Q: What does r²SCAN give for HfO2:Ni (Pca2₁, 9.38% cation-site substitution, 4.69% of O sites vacant for charge balance) (stress-free, one quasi-random Hf29Ni3O61 cell, single domain, axis 1 the long one and 3 along the polarization as counted from fluorite) (remark: not checked against measurements)?
A: The d33 piezoelectric coefficient is -1.5 pm/V, the d31 piezoelectric coefficient is -1.1 pm/V, the d32 piezoelectric coefficient is -1.3 pm/V, the d15 piezoelectric coefficient is 0.0 pm/V, the d24 piezoelectric coefficient is 13.3 pm/V and the effective piezoelectric coefficient d33,f of a clamped film along c is -2.29 pm/V.

Q: What does HSE give for wurtzite Ga0.75Sc0.25N containing 4.17 at.% boron relative to total cations (stress-free, one quasi-random Ga34Sc12B2N48 cell, single domain) (remark: the same calculation in r2SCAN+rVV10 missed its lab check)?
A: The d33 piezoelectric coefficient is 8.0 pm/V, the d31 piezoelectric coefficient is -3.2 pm/V, the d15 piezoelectric coefficient is -2.5 pm/V and the effective piezoelectric coefficient d33,f of a clamped film along c is 5.18 pm/V.

Task: estimate the r²SCAN result for polar orthorhombic (Pca21) HfO2 with Y on 6.25% of the cation sites, Si on 3.12% of the cation sites and compensating vacancies on 1.56% of the O sites (stress-free, one quasi-random Hf29Y2SiO63 cell, single domain, axis 1 the long one and 3 along the polarization as counted from fluorite) (remark: not checked against measurements).
Answer: d33 piezoelectric coefficient -0.9 pm/V, d31 piezoelectric coefficient -2.4 pm/V, d32 piezoelectric coefficient -1.5 pm/V, d15 piezoelectric coefficient -0.5 pm/V, d24 piezoelectric coefficient 8.5 pm/V and effective piezoelectric coefficient d33,f of a clamped film along c -2.04 pm/V

Task: estimate the r²SCAN result for polar orthorhombic (Pca21) Hf0.5Zr0.5O2 with La on 18.8% of the cation sites and compensating vacancies on 4.69% of the O sites (stress-free, one quasi-random Hf13Zr13La6O61 cell, single domain, axis 1 the long one and 3 along the polarization as counted from fluorite) (remark: not checked against measurements; the polar phase is strongly distorted; functionals disagree widely).
Answer: d33 piezoelectric coefficient -0.3 pm/V and effective piezoelectric coefficient d33,f of a clamped film along c -1.74 pm/V

Q: What does GGA-PBEsol give for wurtzite AlN containing 16.7 at.% boron relative to total cations (stress-free, one quasi-random Al40B8N48 cell, single domain) (remark: the same calculation in r2SCAN+rVV10 missed its lab check)?
A: The d33 piezoelectric coefficient is 4.9 pm/V, the d31 piezoelectric coefficient is -2.0 pm/V, the d15 piezoelectric coefficient is -1.8 pm/V and the effective piezoelectric coefficient d33,f of a clamped film along c is 3.61 pm/V.

Q: What does HSE give for wurtzite Ga0.75Sc0.25N containing 4.17 at.% indium relative to total cations (stress-free, one quasi-random Ga34Sc12In2N48 cell, single domain) (remark: the same calculation in r2SCAN+rVV10 missed its lab check)?
A: The d33 piezoelectric coefficient is 8.4 pm/V, the d31 piezoelectric coefficient is -3.4 pm/V, the d15 piezoelectric coefficient is -3.2 pm/V and the effective piezoelectric coefficient d33,f of a clamped film along c is 5.42 pm/V.

Task: estimate the r²SCAN+rVV10 result for Mg/Ti co-substituted wurtzite GaN with cation-site fractions of 25% Mg and 25% Ti (stress-free, one quasi-random Ga24Mg12Ti12N48 cell, single domain) (remark: this method missed its lab check).
Answer: d33 piezoelectric coefficient 8.8 pm/V, d31 piezoelectric coefficient -3.5 pm/V, d15 piezoelectric coefficient -2.7 pm/V and effective piezoelectric coefficient d33,f of a clamped film along c 5.51 pm/V

Q: What does GGA-PBEsol give for wurtzite GaN with Ca on 8.33% of the cation sites and Hf on 8.33% of the cation sites (stress-free, one quasi-random Ga40Ca4Hf4N48 cell, single domain) (remark: the same calculation in r2SCAN+rVV10 missed its lab check)?
A: The d33 piezoelectric coefficient is 5.8 pm/V, the d31 piezoelectric coefficient is -2.6 pm/V, the d15 piezoelectric coefficient is -4.1 pm/V and the effective piezoelectric coefficient d33,f of a clamped film along c is 3.90 pm/V.